First-principles data

1. Mn1 Sb1 Sn1 Sr1 in Cmcm, orthorhombic: PBEsol+DMFT largest long-lived d-shell local moment in the paramagnetic state 3.541 μB, largest instantaneous d-shell magnetic moment 3.661 μB